DFT results

We ran LDA on TiO2 in the rutile structure with 4 V in place of Ti and 1 vacant Ti site for every 16 formula units (stress-free C2 phase, most stable arrangement tested, ideal rutile frame with a ≤ b, single-domain state at fixed strain and 0 K) (remark: the same calculation in r2SCAN+rVV10 missed its lab check; functionals disagree on how polar it is; seems to include a switch that may be irreversible; the cell is polar, so this may be a frozen ferroelectric's response; undoped rutile TiO2 comes out much too soft) and found that its secant permittivity along b between ±1 MV/cm is 194, its field-induced polarization at 1 MV/cm along the b axis, for the stiffer field polarity is 14.60 μC/cm2, its ESD at 1 MV/cm along b (stiffer bias polarity) is 6.48 J/cm³, its induced dipole moment per unit volume at 1 MV/cm along the dielectrically softer sense of b is 19.59 μC/cm2 and its energy storage density at 1 MV/cm along b, in the softer direction is 6.50 J/cm³.

We ran LDA on perovskite BaTiO3:Sc,F (1 Sc_Ti + 1 F_O per 8 f.u.) (lowest-energy ordering found, stress-free Cm structure, pseudocubic setting with a ≤ b ≤ c, clamped single-domain response at 0 K) (remark: the same calculation in r2SCAN+rVV10 missed its lab check; seems to include a switch that may be irreversible; the cell is polar, so this may be a frozen ferroelectric's response) and found that its secant permittivity along b between ±1 MV/cm is 197, its field-induced polarization at 1 MV/cm along the b axis, for the stiffer field polarity is 5.55 μC/cm2, its ESD at 1 MV/cm along b (stiffer bias polarity) is 2.52 J/cm³, its induced dipole moment per unit volume at 1 MV/cm along the dielectrically softer sense of b is 29.12 μC/cm2 and its energy storage density at 1 MV/cm along b, in the softer direction is 3.93 J/cm³.

When perovskite-type BaZrO3 co-doped on the Zr sublattice with 1 Zn and 2 Nb per 8 formula units (lowest-energy configuration located, stress-free, space-group symmetry P4/m, apc ≤ bpc ≤ cpc, clamped single domain at 0 K) is calculated with r2SCAN+rVV10 with PBEsol's Born charges and ε∞ (remark: not checked against measurements; its symmetry isn't settled), the ΔD/(ε0 ΔE) along c between E = ±1 MV/cm is 67.9, the Pc(Ec = 1 MV/cm) − Pc(0) for a field along c is 5.92 μC/cm2 and the energy storage density at 1 MV/cm along c is 2.80 J/cm³.

When rutile TiO2 with 1 Ti replaced by Sc and 1 interstitial lithium in a supercell of 16 formula units (stress-free P1 phase, most stable arrangement tested, ideal rutile frame with a ≤ b, single-domain state at fixed strain and 0 K) is calculated with r2SCAN+rVV10 with PBEsol's Born charges and ε∞ (remark: this method missed its lab check; the rutile cell can't hold a distortion that may lower it; undoped rutile TiO2 comes out much too soft), the ΔD/(ε0 ΔE) along c between E = ±1 MV/cm is 190, the P(1 MV/cm) − P(0) along c in the stiffer sense is 15.72 μC/cm2, the energy storage density at 1 MV/cm in the stiffer direction along the c axis is 7.47 J/cm³, the P(1 MV/cm) − P(0) along c in the softer sense is 17.73 μC/cm2 and the c-axis energy storage density (ESD) at 1 MV/cm for the softer polarity is 8.77 J/cm³.

When TiO2 in the rutile structure with Sr on 1 of the Ti sites and 1 O site left vacant in 12 formula units (stress-free P1 phase, most stable arrangement tested, ideal rutile frame with a ≤ b, single-domain state at fixed strain and 0 K) is calculated with PBEsol (remark: the same calculation in r2SCAN+rVV10 missed its lab check; the rutile cell is probably only metastable; the rutile cell is partly reconstructed; the rutile cell can't hold a distortion that may lower it; the cell is polar, so this may be a frozen ferroelectric's response; undoped rutile TiO2 comes out much too soft), the secant permittivity along b between ±1 MV/cm is 67.5, the field-induced polarization at 1 MV/cm along the b axis, for the stiffer field polarity is 5.75 μC/cm2, the ESD at 1 MV/cm along b (stiffer bias polarity) is 2.85 J/cm³, the induced dipole moment per unit volume at 1 MV/cm along the dielectrically softer sense of b is 6.03 μC/cm2 and the energy storage density at 1 MV/cm along b, in the softer direction is 3.02 J/cm³.

When 8-formula-unit perovskite CaTiO3 supercell with 1 La_Ca and 1 K_Ca (lowest arrangement found, stress-free, space group R3, pseudocubic axes a ≤ b ≤ c, single domain at 0 K and fixed strain) is calculated with LDA (remark: the same calculation in r2SCAN+rVV10 missed its lab check; the perovskite cell's tilts and polarity may come from its cation order; seems to include a switch that may be irreversible; the cell is polar, so this may be a frozen ferroelectric's response; r2SCAN+rVV10 overestimates undoped CaTiO3's permittivity), the ΔD/(ε0 ΔE) along c between E = ±1 MV/cm is 318, the P(1 MV/cm) − P(0) along c in the stiffer sense is 7.49 μC/cm2, the energy storage density at 1 MV/cm in the stiffer direction along the c axis is 3.42 J/cm³, the P(1 MV/cm) − P(0) along c in the softer sense is 48.71 μC/cm2 and the c-axis energy storage density (ESD) at 1 MV/cm for the softer polarity is 3.18 J/cm³.

We ran r2SCAN+rVV10 with PBEsol's Born charges and ε∞ on perovskite-type BaZrO3 co-doped on the Zr sublattice with 1 Sc and 1 Nb per 8 formula units (lowest-energy configuration located, stress-free, space-group symmetry C2/m, apc ≤ bpc ≤ cpc, clamped single domain at 0 K) (remark: not checked against measurements; its symmetry isn't settled) and found that its secant permittivity along b between ±1 MV/cm is 64.7, its induced polarisation along the b axis at 1 MV/cm is 5.64 μC/cm2 and its energy stored per unit volume in a 1 MV/cm field parallel to b is 2.74 J/cm³.

When perovskite-type BaTiO3 co-doped on the Ti sublattice with 1 Zn and 2 Ta per 8 formula units (lowest-energy ordering found, stress-free Cm structure, pseudocubic setting with a ≤ b ≤ c, clamped single-domain response at 0 K) is calculated with LDA (remark: the same calculation in r2SCAN+rVV10 missed its lab check; the cell is polar, so this may be a frozen ferroelectric's response), the ΔD/(ε0 ΔE) along c between E = ±1 MV/cm is 63.9, the P(1 MV/cm) − P(0) along c in the stiffer sense is 5.24 μC/cm2, the energy storage density at 1 MV/cm in the stiffer direction along the c axis is 2.53 J/cm³, the P(1 MV/cm) − P(0) along c in the softer sense is 5.90 μC/cm2 and the c-axis energy storage density (ESD) at 1 MV/cm for the softer polarity is 2.95 J/cm³.